With DFT (r2SCAN), we obtain for Rh4MnNiSe12 (P-1) a net magnetization of 0.10 μB/atom.